{"compound": "m-HfO2", "system": "Y–Sn complex (Y_Hf–Sn_Hf), charge +1, spin 1, about C1 symmetry, nucleus: Hf with 7 O at 2.01 to 2.34 Å, 3.8 Å from the atom with the most spin", "method": "r²SCAN on HSE06 geometries", "spin density integrated over the atom's Voronoi cell [electrons]": -0.015}
{"compound": "HfSiO4", "space_group": "I41/amd", "system": "B on Si's site next to a vacancy of O, charge 0, spin 1/2, about Cs symmetry, nucleus: Hf with 8 O at 2.12 to 2.29 Å, 6.58 Å from the atom with the most spin", "method": "HSE06", "spin density integrated over the atom's Voronoi cell [electrons]": 0.004, "atomic d spin population ρd (PAW sphere) [electrons]": 0.002}
{"compound": "wurtzite GaN", "space_group": "P63mc", "system": "Pd on Ga's site, charge +1, spin 1, about C3v symmetry, nucleus: Pd with 4 N at 1.97 to 2.06 Å, part of the defect and with the most spin", "method": "r²SCAN on HSE06 geometries", "spin density integrated over the atom's Voronoi cell [electrons]": 0.815}
{"compound": "bixbyite In2O3", "space_group": "Ia-3, no. 206", "system": "Zn–N complex (Zn_In–N_O), charge +3, spin 1/2, on the In site with 6 O at a mean 2.19 Å, about C1 symmetry, nucleus: In with 5 O at 2.07 to 2.17 Å, 3.69 Å from the atom with the most spin", "method": "PBEsol on HSE06 geometries", "spin density integrated over the atom's Voronoi cell [electrons]": 0.002}
{"compound": "sinoite (Si2N2O)", "system": "P–B complex (P_Si–B_Si), charge +1, spin 1/2, about C1 symmetry, nucleus: Si with 1 O at 1.60 Å and 3 N at 1.70 to 1.81 Å, 1.81 Å from the atom with the most spin", "method": "HSE06", "remark": "not fully relaxed", "spin density integrated over the atom's Voronoi cell [electrons]": -0.003, "PAW-sphere s spin population of the atom [electrons]": -0.003, "p-orbital spin population in the atom's PAW sphere [electrons]": -0.009, "atomic d spin population ρd (PAW sphere) [electrons]": 0.002}
{"compound": "hexagonal La2O3", "space_group": "P-3m1", "system": "Al on La's site next to a vacancy of O, charge -2, spin 1, on the O site with 4 La at a mean 2.39 Å, about C1 symmetry, nucleus: La with 7 O at 2.32 to 2.78 Å, 3.84 Å from the atom with the most spin", "method": "HSE06", "remark": "the ground state is unsure; probably depends on the cell's size", "spin density integrated over the atom's Voronoi cell [electrons]": 0.009, "PAW-sphere s spin population of the atom [electrons]": 0.001, "atomic d spin population ρd (PAW sphere) [electrons]": 0.005, "f-electron spin density integrated over the atomic PAW sphere [electrons]": 0.003}
{"compound": "rutile SnO2", "space_group": "P42/mnm", "system": "Nb on Sn's site next to a vacancy of Sn, charge -2, spin 1/2, about C1 symmetry, nucleus: Nb with 6 O at 1.80 to 2.17 Å, part of the defect, 5.02 Å from the atom with the most spin", "method": "DD-PBE0 on HSE06 geometries", "spin density integrated over the atom's Voronoi cell [electrons]": 0.000}
{"compound": "baddeleyite (ZrO2)", "system": "Y–F complex (Y_Zr–F_O), charge +1, spin 1/2, on the O site with 3 Zr at a mean 2.09 Å, about C1 symmetry, nucleus: Y with 6 O at 2.17 to 2.40 Å and 1 F at 2.23 Å, part of the defect, 2.4 Å from the atom with the most spin", "method": "r²SCAN on HSE06 geometries", "spin density integrated over the atom's Voronoi cell [electrons]": -0.001}
{"compound": "monoclinic Ga2O3", "system": "Li–F complex (Li_Ga–F_O), charge +1, spin 1, on the Ga site with 4 O at a mean 1.84 Å and the O site with 3 Ga at a mean 1.91 Å, about Cs symmetry, nucleus: Ga with 4 O at 1.83 to 1.86 Å, 3.27 Å from the atom with the most spin", "method": "PBEsol on HSE06 geometries", "spin density integrated over the atom's Voronoi cell [electrons]": -0.002}
{"compound": "ordered Hf0.5Zr0.5O2", "space_group": "Pc, no. 7", "system": "Y–N complex (Y_Zr–N_O), polar orthorhombic phase, Hf and Zr in alternate (001) planes, charge +1, spin 1/2, on the O site with 2 Hf and 1 Zr at a mean 2.11 Å, about C1 symmetry, nucleus: Hf with 6 O at 2.07 to 2.29 Å and 1 N at 2.23 Å, 2.23 Å from the atom with the most spin", "method": "PBEsol on HSE06 geometries", "spin density integrated over the atom's Voronoi cell [electrons]": 0.018}
{"compound": "diamond cubic Si", "system": "Li–Au complex (Li_i–Au_Si), charge +1, spin 3/2, about C3v symmetry, nucleus: Si with 3 Si at 2.34 Å and 1 Au at 2.42 Å, 2.42 Å from the atom with the most spin", "method": "DD-PBE0 on HSE06 geometries", "remark": "the ground state is unsure", "spin density integrated over the atom's Voronoi cell [electrons]": 0.241}
{"compound": "wurtzite AlN", "space_group": "P63mc", "system": "Sc on Al's site next to Zr on Al's site, charge -1, spin 1, about Cs symmetry, nucleus: Sc with 4 N at 2.07 to 2.13 Å, part of the defect, 2.79 Å from the atom with the most spin", "method": "PBEsol on HSE06 geometries", "spin density integrated over the atom's Voronoi cell [electrons]": 0.449}